DFT results

When intermetallic YNi2Ga (space group P6_3/mmc) is calculated with DFT-r2SCAN, the density of states within about 0.4 eV of the Fermi level is 0.582 states/eV per atom.
When V_Ga^{×} (8-fold site) in intermetallic Sr2MgPt4Ga3 (space group P-4m2) (simulation box of 40 atoms) is calculated with rMS-RPBEl, the density of states within about 0.4 eV of the Fermi level is 0.416 states/eV per atom.
When Cd_Hf in hafnium nickel silicide HfNi2Si2 (space group I4/mmm) (1 in every 5 substituted) is calculated with r2SCAN+SOC, the density of states within about 0.4 eV of the Fermi level is 0.494 states/eV per atom.
When Fe_Mn (12-fold site) in manganese germanide Mn2Ge (space group I4/mmm) (doped with 12.5% iron) is calculated with DFT-PBEsol, the density of states within about 0.4 eV of the Fermi level is 0.871 states/eV per atom, the spin polarisation near the Fermi level is 11.07 %, the net spin moment of the cell is 16.86 μB and the largest spin moment on one atom is 2.515 μB.